Calculated properties

| Formula | Space group | System | Method | Remark | Result |
|---|---|---|---|---|---|
| InGaZnO4 | P2/m | Sc on Ga's site, Ga and Zn ordered in rows, charge 0, atom: O with 1 Ga at 1.87 Å, 2 Zn at 1.97 to 2.33 Å and 1 Sc at 2.01 Å, 2.0 Å from the defect | r²SCAN | - | net Bader charge on O in the ground state -1.32 e; defect-induced change in the Bader charge on oxygen -0.02 e |
| GaAs | F-43m | O on As's site at the extrinsic stacking fault on (111), charge +1 | r2SCAN (VASP) | - | net atomic charge of O from Bader analysis, site nearest the fault plane -1.2 e; minimum O–Ga separation for the site nearest the fault plane 2.022 Å; off-site shift Δr(O) at the site closest to the fault 0.49 Å; Q_Bader(O), far from the fault -1.2 e; distance from O to its nearest Ga neighbor in the bulk-like region far from the fault 2.021 Å; distance of the O atom from its ideal site in the bulk-like region far from the fault 0.48 Å |
| SiO2(101) (α-cristobalite, single SiOH: 4.9 nm⁻²) | - | surface O atom (bonded to H and Si, and to Hf of the adsorbate; donating an H bond to O; 0.1 Å below the adsorbate-free surface's top heavy atom) beside the adsorbed product of the step O-HfCl3* + H2O2 → O-HfCl2(OOH)* + HCl (earlier: HfCl4 binds at O-H and loses Cl as HCl), coverage 0.61 per nm² | r2SCAN on r2SCAN+rVV10 geometries | the product may have lower forms | net Bader charge of the oxygen atom in the ground state -1.47 e; Bader charge of O with the core hole (hole charge included) -1.04 e |
| Hf | P63/mmc | O migration by the interstitial mechanism, at the highest saddle for diffusion in three dimensions, O next to 3 Hf | r²SCAN | - | QTAIM atomic charge q(O) -1.39 e; oxygen atomic volume V from Bader partitioning 11.0 Å3 |
| alpha-beryllium monoxide | - | oxygen–beryllium divacancy (V_O–V_Be), charge 0, atom: O with 3 Be at 1.54 to 1.56 Å, 1.8 Å from the defect | r²SCAN | - | net Bader charge on O in the ground state -1.69 e; defect-induced change in the Bader charge on oxygen 0.03 e |
| clean NiSi(010) (Pnma setting, b the shortest axis) | - | O atom (in CO; bonded to C) of reacted Cr(CO)6 (split into C5CrO5 (on Ni and Si) and CO (on Ni)), coverage 0.89 per nm² | r2SCAN on r2SCAN+rVV10 geometries | the thin slab distorts; the surface is metastable, as it has a lower form; other products may be lower | net Bader charge of the oxygen atom in the ground state -1.13 e; Bader charge of O with the core hole (hole charge included) -0.72 e; increase in the adsorbate's Bader electron population with the core hole (an overestimate of the charge transfer) 0.97 |
| metal-insulator-metal stack (amorphous Al2O3, W(110) electrodes, O excess of 6.2 atoms/nm²) | - | O atom (bonded to 2 Al at 1.79 to 1.93 Å and 2 W at 2.25 to 2.27 Å; 1.9 Å into the amorphous Al2O3 from the electrode's outer plane) in a stack | r²SCAN | one small model of the interface; the stack has a lower, rebuilt form | ground-state net Bader charge on the oxygen atom -1.55 e; electron gain on the core-hole atom in bands within about 1 eV of the Fermi level -0.01 |
| monoclinic zirconium(IV) oxide | - | interstitial N atom (N_i), charge +1 | r²SCAN | - | average Bader charge of 2 O atoms 1.5 Å from the defect center -0.95 e; Q_Zr (Bader, single atom at r = 2.2 Å from the defect centre) 2.58 e; Q_O (Bader, single atom at r = 2.4 Å from the defect centre) -1.27 e; Q_Zr (Bader, single atom at r = 2.5 Å from the defect centre) 2.67 e; Q_O (Bader, single atom at r = 2.5 Å from the defect centre) -1.28 e; Q_O (Bader, single atom at r = 2.7 Å from the defect centre) -1.34 e |